Computed values

an optimally tuned hybrid (PBE-based) predicts that RuN$_{3}$F$_{2}$ (P$\bar{1}$) has a tuned short-range exact-exchange mixing parameter of 23.2 % and a ⟨r²⟩ − ⟨r⟩² of the Wannier function used for tuning of 2.26 Å².
strained cells' levels (r2SCAN, without spin-orbit coupling) predicts that MoTeSe (P$\bar{3}$m1) (temperature: 900, bands: hse06, carriers: electrons, doping: 19) has a deformation potential constant E$_{1}$ for electrons of 1.6 eV.
r2SCAN+U predicts that perovskite MnVO3 (Pnma) has a largest atomic magnetic moment of 4.14 μ_B, a saturation magnetization of 0.00 T and an energy change from FM to the most stable non-FM ordering of -10 meV per magnetic atom.
HSE06+D3 gives Te$_{2}$Se (R3m) (remark: without LO-TO splitting) a highest optical phonon frequency at Γ of 218 cm^-1.
r2SCAN+rVV10 gives V$_{7}$SbO$_{20}$ (P4/n) a bulk modulus K of 49 GPa.
DFT (r2SCAN) gives orthorhombic PdSn a shear modulus of 40 GPa.
hybrid DFT (HSE06) predicts that NaCaWReO8 (I-4) (temperature: 300) has a lattice thermal conductivity along the c axis at 300 K (BTE, HSE06) of 1.07 W m-1 K-1.
DFT (r2SCAN) gives TlInSe$_{2}$ (R3m) (temperature: 300) a r2SCAN Boltzmann-transport lattice thermal conductivity κ$_{l}$ along the best-conducting direction at 300 K of 1.05 W m-1 K-1, a κ$_{L}$ (avg., isotopically pure, 300 K, r2SCAN-BTE) of 0.94 W m-1 K-1, a four-phonon scattering rate of heat-carrying phonons normalized to their total rate at 300 K (Boltzmann equation, r2SCAN functional) of 16.5 %, a κ-weighted median phonon MFP (r2SCAN, BTE, 300 K) of 4.3 nm, a lattice thermal conductivity κ$_{a}$ at 300 K from r2SCAN BTE calculations of 1.05 W m-1 K-1 and a component of the lattice thermal conductivity tensor along b at 300 K (DFT-r2SCAN, BTE) of 1.05 W m-1 K-1.
r2SCAN with the gap of HSE06, with independent particles gives TlNO$_{3}$-III an imaginary refractive index k of the film at 193 nm of 0.82 and a film n at 193 nm of 2.25.
DFT (r2SCAN) predicts that the (0001) facet of Ti$_{5}$CdB$_{8}$ (P$\bar{6}$m2) has a surface energy per unit area of 1.62 J m-2.
r2SCAN+U predicts that CuCmO$_{2}$ (P6$_{3}$/mmc) has a bulk modulus K of 115 GPa.
r2SCAN+rVV10 predicts that CuCd (Pm$\bar{3}$m) has a signed spin polarisation of the current (majority +, minority −) of 0.00 %, a square root of the Fermi-surface average of v_F² of 14.72 10⁵ m/s, a smallest principal plasma frequency of 9.50 eV, a ρλ product of 8.1 10⁻¹⁶ Ω m², a minimum ρλ over the transport axes of 8.1 10⁻¹⁶ Ω m² and a ρλ along the worst axis of 8.1 10⁻¹⁶ Ω m².
DFT (r2SCAN) predicts that LuNi2B2C (I4/mmm) has a ΔE$_{f}$ of -0.55 eV/atom.
hybrid DFT (HSE06) gives triclinic perovskite BiNiO$_{3}$ (temperature: 300) a fractional four-phonon scattering rate Γ$_{4}$/Γ$_{tot}$ of heat-carrying phonons at 300 K from the HSE06 Boltzmann transport equation (BTE) of 15.8 % and a cutoff MFP giving half of the total lattice thermal conductivity at 300 K by the BTE with the HSE06 hybrid functional of 25.3 nm.
r2SCAN, with independent particles gives Fe$_{5}$Al$_{3}$ (Im$\bar{3}$m) an imaginary refractive index k of the film at 248 nm of 1.74 and a film n at 248 nm of 1.80.
phonons at Γ and the response to a field (r2SCAN) predicts that GeAsTe (Pnna) (temperature: 900, bands: hse06, carriers: electrons, doping: 19) has an ε$_{s}$ (AMSET input) of 10.6 and an effective phonon energy for polar optical scattering of 12 meV.
hybrid DFT (HSE06) gives CaRe$_{2}$O$_{8}$ (P2$_{1}$3) a theoretical band gap of 5.86 eV.
PBEsol, harmonic gives LaAuAl$_{3}$ (I4mm) (element: Au) a DFT-PBEsol per-axis ⟨u²⟩^(1/2) of Au at T = 298 K of 0.084 angstrom.
hybrid DFT (HSE06) predicts that Hf$_{7}$Sn$_{3}$O$_{20}$ (P2/c) has a theoretical band gap of 5.75 eV.
isotropic Eliashberg theory in r2SCAN gives Ti$_{4}$CP$_{3}$ (P$\bar{3}$m1) (spin-orbit: if heavy) a r2SCAN-based isotropic Migdal–Eliashberg critical temperature corrected for spin-orbit interaction where applicable of 0.0 K.
DFT (r2SCAN) gives ZnCo$_{3}$S$_{4}$ (P3m1) (remark: without scattering by spins) a lattice thermal conductivity κ$_{a}$ at 300 K from r2SCAN BTE calculations of 38.77 W m-1 K-1, a component of the lattice thermal conductivity tensor along b at 300 K (DFT-r2SCAN, BTE) of 38.77 W m-1 K-1, a lattice thermal conductivity along [001] at 300 K obtained by solving the BTE with r2SCAN force constants of 33.20 W m-1 K-1, a κ$_{L}$ (avg., isotopically pure, 300 K, r2SCAN-BTE) of 38.39 W m-1 K-1 and a r2SCAN Boltzmann-transport lattice thermal conductivity κ$_{l}$ along the best-conducting direction at 300 K of 38.77 W m-1 K-1.
ensemble Monte Carlo (on r2SCAN's valleys corrected by HSE06) gives GaP (P6$_{3}$mc) (bands: hse06, direction: fastest, kelvin: 300, field: 100, length: 50) a maximum electron drift velocity of 1.11 10⁷ cm/s, an electric field to reach 90% of the maximum electron drift velocity of 57 kV/cm, a relative decrease in electron velocity between the peak-velocity field and twice that field of 9 %, an electron drift velocity v$_{d}$ at E = 100 kV/cm of 1.11 10⁷ cm/s, an electron ⟨E⟩ at 100 kV/cm of 0.162 eV and an average electron transit velocity for the first 50 nm traveled in a 100 kV/cm field of 1.24 10⁷ cm/s.
r2SCAN+U gives Ni2F5 (C2/c) a ΔE$_{f}$ of -1.98 eV/atom.
DFT (r2SCAN) gives Tm$_{11}$S$_{14}$ (Cm) a density of 6.85 g cm⁻³, a formation energy with respect to competing phases of 27 meV/atom and a total DOS at the Fermi energy of 0.26 per eV per atom.
DFT (r2SCAN) predicts that PbBi4Ta2O11Te (P21) has a density of 9.31 g cm⁻³ and an energy of cohesion of 5.13 eV/atom.
DFT (r2SCAN) gives the (221) facet of TaNb$_{6}$Al (Pm$\bar{3}$) a surface energy per unit area of 2.55 J m-2.
r2SCAN+rVV10 predicts that Cs$_{4}$Si$_{4}$Te$_{3}$Se$_{7}$ (Cc) has a density of 3.96 g cm⁻³, a formation energy with respect to competing phases of 3 meV/atom and an energy of cohesion of 3.60 eV/atom.
r2SCAN+rVV10 gives Rb7NbBi2Sb2 (Pmn21) a lattice thermal conductivity κ$_{a}$ at 300 K from r2SCAN BTE calculations of 0.26 W m-1 K-1, a component of the lattice thermal conductivity tensor along b at 300 K (DFT-r2SCAN, BTE) of 0.27 W m-1 K-1, a lattice thermal conductivity along [001] at 300 K obtained by solving the BTE with r2SCAN force constants of 0.31 W m-1 K-1, a κ-weighted median phonon MFP (r2SCAN, BTE, 300 K) of 10.5 nm, a κ$_{L}$ (avg., isotopically pure, 300 K, r2SCAN-BTE) of 0.28 W m-1 K-1 and a four-phonon scattering rate of heat-carrying phonons normalized to their total rate at 300 K (Boltzmann equation, r2SCAN functional) of 13.3 %.
DFT (PBEsol) gives LiZrSe$_{2}$ (I4$_{1}$/amd) a total magnetic moment per atom of 0.00 μB per atom.
Meep, on r2SCAN+U with the gap of HSE06 predicts that TiV$_{2}$O$_{7}$ (C2/c) has a WGP extinction ratio at 248 nm of 43.2 dB and a wire grid polarizer transmission (248 nm) of 41 %.
DFT (r2SCAN) predicts that TaWNi$_{2}$B$_{2}$ (P2$_{1}$/m) has a ΔE$_{f}$ of -0.52 eV/atom.
r2SCAN+U predicts that Na$_{2}$Ti$_{3}$O$_{7}$ (P2$_{1}$/m) has a density of 3.44 g cm⁻³ and a formation energy with respect to competing phases of 11 meV/atom. In experiments on Na2Ti3O7 (P21/m), the density is 3.507 g/cm³.